DFT results

Within PBEsol, N1 Ti1 (space group Fm-3m) (same cell size and shape as ZrN) is found to have a density of states within about 0.2 eV of the Fermi energy of 0.578 states/eV per atom and a mean Fermi velocity ⟨vF⟩ of 5.535 10⁵ m/s.
ordered Mg0.5Zn0.5Cl2 (space group C2/m) (ε_biax = +1.6% in the (100) plane) was studied in PBE+D3(BJ), where its cell parameter a equals 11.80 Å, its lattice constant b equals 3.647 Å, its lattice constant c equals 6.310 Å, its crystallographic density Dx equals 2.877 g/cc, its average nearest-neighbor distance equals 2.494 Å and its minimum first-shell distance around Cl equals 2.489 Å.
C1 Ga1 Ru3 (space group Pm-3m) was studied in PBE, where its K0 equals 248 GPa.
Zn3CdS3Se (space group Amm2) was studied in r²SCAN, where its elastic Debye temperature θD equals 290.4 K.
TiSiO4 (space group Cmmm) (+0.75% biaxial strain in the (001) plane) was studied in PBEsol, where its V/N equals 9.2 Å³ per atom.
Within r²SCAN, ordered Mg0.25Cd0.25Hg0.5Te (space group Pmm2) (-1.5% strain applied along the [001] axis) is found to have an E_strain of 0.558 meV per atom and a stress along the uniaxial loading direction (positive for tension) of -0.321 GPa.
Within r²SCAN, Ir1 Nb1 Ru5 Ta1 (space group Pmm2) is found to have a density of states within about 0.2 eV of the Fermi energy of 1.032 states/eV per atom.
Within PBEsol+D3, ordered Cd0.5Hg0.5S (space group Pmn21) is found to have a computed direct gap Eg,dir of 0.415 eV.